amorphous 3:1:1 indium-gallium-zinc oxide, In atom (bonded to 5 O and 1 H; to 6 O without the defect; 1.97 Å from the defect) at an O vacancy with one H 3.6 Å away (charge -1; as H on metal; the missing O was bonded to 3 In; the metals nearest to the vacant site are Ga at 1.7 Å, In at 1.7 Å, In at 2.3 Å, In at 3.1 Å and In at 3.1 Å); LAK on r2SCAN geometries (remark: such values missed their lab check, which had only other elements; a learned potential made the glass; it may ionize in a larger cell; metals trap two of the electrons, and in HSE06 such forms are almost never as stable as charge +1); quadrupole coupling C_Q of ¹¹⁵In -262 MHz
amorphous indium gallium oxide with an atomic In:Ga ratio of 3:1, Ga atom (bonded to 5 O at 1.87 to 2.07 Å), melt-quench model no. 5, without defects; HSE06 on r2SCAN geometries (remark: such values missed their lab check; a learned potential made the glass); quadrupole coupling C_Q of ⁷¹Ga -25.6 MHz
cubic boron monoarsenide (F-43m), boron-site titanium; hybrid DFT (HSE06); distance from the Ti atom to its nearest neighbour, B (charge 0) 2.21 Å; displacement of the Ti atom from the lattice site (charge 0) 1.89 Å; distance from the Ti atom to its nearest neighbour, B (charge -1) 2.17 Å; displacement of the Ti atom from the lattice site (charge -1) 1.98 Å
cubic cadmium(II) telluride, cadmium-site silver paired with cadmium-site indium, charge 0, atom: In with 4 Te at 2.80 to 2.84 Å, part of the defect; DFT (r2SCAN); Bader charge of In (ground state) 0.82 e
HCl-induced splitting of Al(OH)F(H2O)-NHAl(OH)2(H2O) (AlN model cluster) at its Al–N bond under aqueous conditions, with 3 extra waters treated explicitly, 1 mol L⁻¹ preassembled etchant, metal first coordinates the incoming group; r2SCAN-D4/SMD//B3LYP-D4 (remark: this method missed its lab check; the change with temperature is unreliable; the metal has fewer neighbors than in many solids, so may react far more easily than its film; the metal may hold too few waters; ωB97M-V's barriers on metals are below measured ones; forms with a further bridge, which can be much lower, were left out); log10 of the Eyring rate per bond in s⁻¹ (80 °C, 1 mol/L of preassociated etchant) 0.4
O vacancy with added 2 H near the interface of SiO2 on Si(001) (model 3), in the amorphous SiO2, 5.6 Å away from interface 1; hybrid DFT (HSE06) (remark: one site in one model; shallow levels aren't counted; includes a wider rearrangement of the stack); stable charge across the gap of Si 0.00 e
hafnium(IV) oxide (Pca21), hafnium-site lutetium, charge 0, spin 1/2, about C1 symmetry, nucleus: O with 3 Hf at 2.05 to 2.15 Å, 2.72 Å from the atom with the most spin; r2SCAN on HSE06 geometries (remark: a lower, rearranged state exists; the defect's images may have set the spin's place; the electron may be partly the host's own); quadrupole coupling eQVzz/h of ¹⁷O 0.91 MHz; net spin on the atom (in its Voronoi cell) 0.049 electrons
reaction Ni(Me-amd)2* → Ni(Me-amd)* + Me-amd* on Al-terminated NiAl(100), Me-amd: N,N'-dimethylacetamidinate; harmonic transition-state theory on RPBE//rev-vdW-DF2; log10 of the forward rate constant in s⁻¹ (200 °C) 9.7; log10 of the forward rate constant in s⁻¹ (300 °C) 10.2; log10 of the forward rate constant in s⁻¹ (400 °C) 10.5; log10 of the backward rate constant in s⁻¹ (300 °C, per site at unit coverages) 1.9; log10 of the reaction probability per collision from the gas (300 °C) 0.0
Hf0.5Zr0.5O2 in the polar orthorhombic (Pca2₁) phase with anion-site N (3.12%) and compensating vacancies on 1.56% of the O sites, +2% biaxial strain relative to the polar phase's (111) plane, lowest-energy orientation for this phase, one Hf16Zr16O61N2 SQS cell; DFT (LDA) (remark: not checked against measurements); shortest edge of the pseudocubic cell 5.041 Å; middle edge of the pseudocubic cell 5.060 Å; longest edge of the pseudocubic cell 5.246 Å
amorphous 3:1:2 indium-gallium-zinc oxide, O atom (bonded to 3 In and 1 Zn; 2.59 Å from the defect) at an O vacancy holding two H (charge 0; as two H on metals; the missing O was bonded to 1 In and 2 Zn; nearest metals Zn at 2.0 Å, In at 2.0 Å, Zn at 2.3 Å, In at 3.2 Å and Ga at 3.5 Å); LAK on r2SCAN geometries (remark: such values missed their lab check; a learned potential made the glass); quadrupole coupling C_Q of ¹⁷O 1.81 MHz
zinc-blende boron monophosphide (F-43m), nitrogen interstitial defect, 1E20 defects/cc, defect charge -1, free-carrier scattering off; r2SCAN + T-matrix and Boltzmann transport (remark: this method missed its lab check on dopants that give free carriers; may not be converged in the phonon mesh; rough, as an atom is too loosely held to be harmonic); lattice thermal conductivity at 300 K (with only the defect's force-constant change, as if it had no mass) 241 W/(m K)
gaseous SbF5, name: antimony pentafluoride; binary-encounter-Bethe (BEB) theory on Hartree-Fock orbitals with an ωB97M-V threshold (remark: not checked against measurements; its ionization threshold is unsure); total electron-impact ionization cross section at 20 eV 0.386 Å²
hydroxylated wz-ZnO(0001) (5.6 μ-OH nm⁻²), surface Zn atom (bonded to 5 O; 1.1 Å below the adsorbate-free surface's top heavy atom; one of 2 alike) beside intact adsorbed SiMe3(NMe2), θ = 0.92 nm⁻²; PBEsol ΔSCF on r2SCAN+rVV10 geometries (remark: its lab check passed, but had no case like this; the slab has an unscreened polarization field; the slab's own field lowers the top's lines by roughly 0.2 eV against the substrate's; its calibration, in a metal, may not carry over; a bond of the surface opens); core-level Zn 2p3/2 binding energy (from the vacuum level of the adsorbate-free surface, calibrated to one measured line) 1024.19 eV
amorphous Ga-Zn oxide (Ga:Zn = 5:1), O atom (bonded to 2 Ga and 1 Zn; 3.59 Å from the defect) at interstitial H (charge +1; as a hydroxyl; nearest metals Ga at 2.3 Å, Ga at 2.5 Å, Zn at 2.6 Å, Ga at 2.6 Å and Zn at 3.1 Å); HSE06 on r2SCAN geometries (remark: such values missed their lab check; a learned potential made the glass); quadrupole coupling C_Q of ¹⁷O 5.89 MHz
O_i near the SiO2/4H-SiC(11-20) interface, in a-SiO2, 0.0 Å from interface 1, nearest neighbours 3 Si (q = +2) and 2 Si (q = -2), E_F at the top of the 4H-SiC valence band, vs. O2 molecules; HISS (remark: one site in one model; the defect moves or rebonds away from this site; not checked against measurements); formation energy (charge -1) 2.77 eV; formation energy (charge -2) 5.17 eV
amorphous gallium zinc oxide with an atomic Ga:Zn ratio of 1:2, O atom (bonded to 1 Ga and 2 Zn; 3.57 Å from the defect) at interstitial H (charge +1; as a hydroxyl; nearest metals Zn at 2.4 Å, Zn at 2.5 Å, Zn at 2.6 Å, Zn at 3.2 Å and Zn at 3.2 Å); HSE06 on r2SCAN geometries (remark: such values missed their lab check; a learned potential made the glass); quadrupole coupling C_Q of ¹⁷O -3.62 MHz
unfunctionalized AlN(10-10), ordered monolayer of the thiol C7H8S (R-SH → RS* + H*, R = benzyl, H* on a surface anion), surface density 2.59 molecules per nm², 2 in each cell; rev-vdW-DF2 (remark: this kind of calculation missed its lab check; such tilts were far too large); mean tilt of the tails from the surface normal 80 degrees
α-quartz SiO2(0001) surface with 9.7 geminal silanols/nm², band of the Si-O stretch of OH bonded to Si (the lower in wavenumber of 2 such; one mode per cell) at the reacting site after the step O-H* + SiMe3(NMe2) → O-SiMe3* + HNMe2, 1.4 nm² per periodic cell; r2SCAN+rVV10 (remark: the product may have lower forms); mean length of the stretching bonds 1.616 Å; Cartesian force constant between the bond's two atoms (along the bond) 27.6 eV/Å²
non-crystalline Ta2O5 carrying 4.7 OH per nm² of surface, O atom (in C4H14N2OZr; bonded to H and Zr; accepting an H bond from O, donating an H bond to O) of the adsorbed product of the step O-Zr(NMe2)3* + H2O → O-Zr(NMe2)2(OH)* + HNMe2 (earlier: Zr(NMe2)4 binds at O-H and loses NMe2 as HNMe2), θ = 0.79 nm⁻²; r2SCAN ΔSCF on r2SCAN+rVV10 geometries (remark: its lab check passed, but had no case like this; one small patch, and a learned potential made the glass; the surface is metastable, as it has a lower form; one NMe2 had taken a further hydrogen beforehand, which the equation doesn't show; the product may have lower forms); core-level O 1s binding energy (from the vacuum level of the adsorbate-free surface, calibrated to one measured line) 536.02 eV; core-level O 1s binding-energy shift (relative to the substrate's own line) 0.79 eV; initial-state part of the O 1s shift (relative to the substrate's own line) -0.10 eV; final-state (screening) part of the O 1s shift (relative to the substrate's own line) 0.89 eV
rock-salt PbSe (Fm-3m), Nb on Pb's site; DD-RSH-CAM (remark: a charge may not be stable; a further charge may be stable; this method missed its lab check); highest stable charge 3 e
a-InGaZnO4, Ga atom (bonded to 4 O; 2.78 Å from the defect) at an O vacancy holding one H (charge -1; as H on metal; the missing O was bonded to 2 In and 1 Zn; nearest metals In at 1.8 Å, In at 1.9 Å, Zn at 2.2 Å, Ga at 2.8 Å and Ga at 3.0 Å); LAK on r2SCAN geometries (remark: such values missed their lab check; a learned potential made the glass; the structure isn't a minimum in HSE06; it may ionize in a larger cell; metals trap two of the electrons, and in HSE06 such forms are almost never as stable as charge +1); quadrupole coupling C_Q of ⁷¹Ga -8.7 MHz
Al grain-boundary diffusion in the (11-22)[1-100] symmetric tilt GB of HCP Ru; DFT (PBEsol) (remark: the same calculation in r2SCAN missed its lab check); migration barrier of the pair of substitutional Al and a vacancy on Ru sites (along [1-100]) 2.06 eV; migration barrier of the pair of substitutional Al and a vacancy on Ru sites (along [11-2-3]) 1.51 eV
trigonal tellurium, platinum interstitial defect, chemical potentials referenced to the elemental phases; r2SCAN+rVV10 with HSE06 band edges (remark: an unsure finite-size correction; a lower state may be missing; not checked against measurements); formation energy with Fermi level in mid gap 0.57 eV; most stable charge with Fermi level in mid gap 0.00 e
first transition state in the aqueous oxidation of the Si-Si bond of Si(OH)F-Si on an edge of a ten-atom cage cut from silicon and capped with H, as on a (100) face (a cluster model of silicon) by H2O2 with HF, 3 further explicit waters, etchant at 1 mol/L, its parts already together, multistep oxidation; at this point: Si-O forms and H transfer; ωB97M-V/SMD//B3LYP-D4; Si-Si Wiberg bond order (bond to the leaving group) 0.92; intrinsic atomic orbital charge on the central Si 1.11 e; intrinsic atomic orbital charge on the leaving Si -0.01 e; Si-O Wiberg bond order (forming bond) 0.21